1. sodium zinc antimonide, (100) surface slab, approx. thickness 9 Å, Sn instead of the outermost Zn: DFT-LDA CBM depth below vacuum 3.72 eV
2. gamma-gallium selenide [R3m, no. 160], free-standing 2D crystal, 2-layer-thick film: r2SCAN+D4 CBM depth below vacuum 3.64 eV [experiment: GaSe (phase not stated): electron affinity 3.35 eV]
3. GeSiCSn [P3m1, no. 156], (11-20) slab, 7.4 Å thick: PBEsol+D3 CBM depth below vacuum 4.34 eV
4. Al2AsP [P3m1], (11-20) surface, 9.9 Å film: DFT-LDA CBM depth below vacuum 4.03 eV
5. MgSnAs2 [R3m], (11-20) surface, 8.6 Å film: GGA-PBEsol CBM depth below vacuum 4.54 eV
6. TiO2 [P6222], (11-20) surface, 9.5 Å film: GGA-PBEsol CBM depth below vacuum 4.22 eV [experiment: TiO2 (phase not stated): electron affinity 4.2 eV (approximate, solar cell photoanode)]
7. CdH2 [Fm-3m, no. 225], (111) slab, 8.8 Å thick: r2SCAN+D3(BJ)-ATM CBM depth below vacuum 4.51 eV
8. CdZnSSe [R3m, no. 160], (11-20) slab, 12.0 Å thick: r2SCAN+D3(BJ) CBM depth below vacuum 3.99 eV
9. theta-Al2O3 [C2/m], (001) surface, 5.5 Å film: GGA-PBEsol CBM depth below vacuum 3.64 eV [experiment: Al2O3 (phase not stated): electron affinity 1.35 eV]
10. InAs, (110) film, about 9 Å thick, with Sb for the outermost As: HSE06@PBE (remark: doubtful: the k-mesh, or the interpolation on it, may be too coarse) CBM depth below vacuum 3.71 eV
11. karrooite (MgTi2O5) [Cmcm], (001) surface, 14.8 Å film: GGA-PBE CBM depth below vacuum 3.82 eV
12. GaAlNP [P3m1, no. 156], (11-20) slab, 8.7 Å thick: GGA-PBEsol CBM depth below vacuum 4.21 eV
13. MgZnBr4 [C2/m, no. 12], free-standing 2D crystal, 3-layer-thick film: DFT-LDA CBM depth below vacuum 4.07 eV
14. hafnium silicate [Cmmm, no. 65], (010) slab, 6.5 Å thick: DFT-LDA CBM depth below vacuum 5.76 eV
15. AlBN2 [P3m1], (11-20) surface, 7.1 Å film: HSE CBM depth below vacuum 2.01 eV
16. platinum disulfide [P-3m1, no. 164], free-standing 2D crystal, 3-layer-thick film: PBE+D3(BJ) CBM depth below vacuum 4.81 eV
17. BiSc3Se2TeS3, free-standing 2D crystal: PBEsol0 (remark: doubtful) CBM depth below vacuum 4.54 eV
18. monoclinic InGaO3 [C2/m, no. 12], (100) slab, 6.4 Å thick: PBE+D3(BJ) CBM depth below vacuum 4.88 eV
19. monoclinic HfO2 [P21/c], (001) surface, 5.2 Å film: HSE06@PBE CBM depth below vacuum 2.23 eV [experiment: HfO2 (phase not stated): electron affinity 2.5 eV]
20. beta-manganese pyrovanadate, (110) slab, 5.1 Å thick: PBE+U CBM depth below vacuum 4.29 eV [experiment: Mn2V2O7 (phase not stated): electron affinity 3.9 eV (intrinsically n-doped film, UPS and optical gap)]
21. Ge3SSeTe [Cm, no. 8], (010) slab, 8.0 Å thick: PW91 CBM depth below vacuum 4.24 eV
22. Cs2O6BrCl [Cm, no. 8], (010) slab, 6.4 Å thick: PBE+D4 CBM depth below vacuum 2.05 eV
23. Cd2SeTe [P3m1, no. 156], (11-20) slab, 6.8 Å thick: HSEsol CBM depth below vacuum 3.80 eV
24. delafossite YCuO2 [R-3m, no. 166], (11-20) slab, 7.0 Å thick: revPBE CBM depth below vacuum 1.65 eV